First-principles data

compound & space group & functional & result \\
\hline
SrIn₂Sn₃ & C2/c & r²SCAN & CIELAB lightness L* 89; CIELAB red-green coordinate a* 0.00; b* (CIELAB color) 0.00; chroma in the CIE L*a*b* colour space 0.00 \\
CsLuP₂Se₇ & C2 & r2SCAN+rVV10 & volume 30 Å³ per atom \\
Sc₃CuGa₅ & P6̄2m & r²SCAN & Sc-site Vzz -2.27 ×10²¹ V/m²; scandium electric field gradient (EFG) asymmetry parameter 0.35; absolute value of eQV_zz/h at the scandium nucleus 12.1 MHz; highest ν_NQR(Sc) 2.55 MHz; Cu-site Vzz -0.08 ×10²¹ V/m²; copper electric field gradient (EFG) asymmetry parameter 0.00 \\
Cs2SrCl4 & Pbam & r2SCAN+rVV10 & volume 37 Å³ per atom \\